Computed values

Formula  Symmetry  Case  Method  Remark  Result
Fe<sub>15</sub>Pd  Pm-3m  point defect Pd<sub>Fe</sub><sup>0</sup> (site 1 of 4), calculated in a cell of 32 atoms  r2SCAN  -  DOS within ~0.4 eV of E<sub>F</sub> 0.605 states/eV per atom; spin polarization P close to the Fermi level -58.22 %; M<sub>tot</sub> per cell 79.58 μ_B; largest atomic spin magnetic moment 2.942 μ_B
InGaSe<sub>3</sub>  Cc  (010) face, 11.9 Å slab  HISS  -  calculated lowest direct bandgap 2.466 eV
SnSb<sub>2</sub>Te<sub>4</sub>  R-3m  point defect Ga<sub>Sn</sub>, sublattice concentration 1/4  HSE06  -  calculated largest E<sub>g</sub> near the Fermi energy 0.381 eV; calculated highest occupied to lowest unoccupied eigenvalue gap 0.000 eV
GaNbO4  P2/c  -  OFR2  -  formation energy per atom -2.44 eV/atom
Sc<sub>2</sub>IrPt  P4/mmm  (110) face, 6.8 Å slab  r²SCAN+SOC  -  workfunction 4.02 eV
Ti<sub>2</sub>In<sub>2</sub>N  C2/m  -  r2SCAN  -  a-axis length 5.423 angstrom; b lattice parameter 3.131 angstrom; lattice constant c 9.873 angstrom; density ρ 6.840 g/cm³; mean distance to the closest neighbouring atom 2.398 angstrom; average nearest-neighbor distance around N (CN = 6) 2.112 angstrom
Pd<sub>3</sub>Cu  P6<sub>3</sub>/mmc  (0001) face, 8.9 Å slab  HSE06  -  calculated band gap 0.00 eV
MgZn<sub>2</sub>P<sub>2</sub>  C2/m  -  r2SCAN  -  a-axis length 6.785 angstrom; b lattice parameter 3.917 angstrom; lattice constant c 6.480 angstrom; density ρ 4.185 g/cm³; mean distance to the closest neighbouring atom 2.471 angstrom; average nearest-neighbor distance around Mg (CN = 6) 2.757 angstrom
WPd<sub>5</sub>Cu<sub>4</sub>  P4/mmm  (110) face, 5.9 Å slab  HSE06  -  workfunction 4.79 eV
Co<sub>2</sub>PdNi  I-4m2  (100) face, 5.4 Å slab  HSE06  -  calculated band gap 0.00 eV
AlGa7P4As4  P-1  -  PBEsol  -  average nearest-neighbor distance around Ga (CN = 6) 2.610 angstrom
KMnSbCl<sub>6</sub>  P312  point defect K<sub>i</sub><sup>0</sup>, 27-site supercell, all Δμ = 0 relative to the elemental phases  SevenNet-0 (machine-learned potential)  -  defect formation energy -2.32 eV
Ba3YSb2O9  P-3m1  neutral Ba vacancy (site 1 of 2), 30-atom cell  PBEsol  -  DOS within ~0.4 eV of E<sub>F</sub> 0.049 states/eV per atom
ordered Na<sub>0.5</sub>Li<sub>0.5</sub>O  P6<sub>3</sub>/mmc  (11-20) face, 4.9 Å slab  SevenNet-0 (machine-learned potential)  -  surface energy 0.60 J m⁻²
InSb<sub>3</sub>Se<sub>2</sub>Te<sub>4</sub>  Pm  -  HSE06+D3  -  average nearest-neighbor distance around Se (CN = 3) 2.772 angstrom
Ga<sub>7</sub>AlP<sub>6</sub>As<sub>2</sub>  Cmm2  point defect Te<sub>As</sub>, sublattice concentration 1/4  r2SCAN  -  calculated largest E<sub>g</sub> near the Fermi energy 1.523 eV; calculated highest occupied to lowest unoccupied eigenvalue gap 0.000 eV
CuCd<sub>2</sub>GaS<sub>4</sub>  Cm  (010) face, 7.8 Å slab  LDA  doubtful: it includes the strain energy of another functional's geometry  surface energy 0.46 J m⁻²
LaNiGe2  Cmcm  (001) surface, 4.2 Å film  r2SCAN  -  DOS within ~0.2 eV of E<sub>F</sub> 0.733 states/eV per atom
ScGaAlN3  P63mc  neutral Sc-on-Ga antisite, 36-atom cell  mTASK  -  calculated largest E<sub>g</sub> near the Fermi energy 4.372 eV; calculated highest occupied to lowest unoccupied eigenvalue gap 4.372 eV
Fe<sub>3</sub>NiSi<sub>4</sub>  R3  point defect Ni<sub>Fe</sub><sup>0</sup>, calculated in a cell of 32 atoms  r2SCAN  -  average outward displacement of the defect's nearest neighbors 0.007 angstrom; maximum host-atom displacement 0.041 angstrom
KAs4O6Br  P6/mmm  neutral As vacancy, 36-atom cell  PBEsol  doubtful: the cell isn't fully relaxed  M<sub>tot</sub> per cell 1 μ_B; largest atomic spin magnetic moment 0.276 μ_B
Zr2Se  P63/mmc  -  r²SCAN+SOC  -  DOS within ~0.2 eV of E<sub>F</sub> 0.515 states/eV per atom
ordered In<sub>0.25</sub>Al<sub>0.75</sub>Sb  I-42m  point defect As<sub>Sb</sub>, 6.25% As substitution  HSE06  -  calculated largest E<sub>g</sub> near the Fermi energy 1.470 eV; calculated highest occupied to lowest unoccupied eigenvalue gap 1.470 eV
FeCoNi<sub>3</sub>  P3m1  -  PET-OMat-S (machine-learned potential)  -  formation energy per atom 0.00 eV/atom